Computed values

We ran rev-vdW-DF2//r²SCAN+rVV10 on Cl2 adsorbed on Cl-terminated Si(100)-(2×1) with one Cl per dimer atom (coverage 0.85 per nm², reacted: split into 2 × Cl (on Si), 1 Cl-Cl bond opened) (remark: not checked against measurements; other products may be lower) and found that its energy of reactive adsorption from the gas phase, negative for exothermic adsorption is -1.45 eV.

When atomic S adsorbed on α-cristobalite SiO2(101) with 4.9 single silanols per nm² (coverage 0.61 per nm², reacted: SOH (with OH from the surface, on Si)) is calculated with rev-vdW-DF2//r²SCAN+rVV10 (remark: the same calculation in r2SCAN+rVV10 missed its lab check; other products may be lower), the energy of reactive adsorption from the gas phase, negative for exothermic adsorption is -1.64 eV.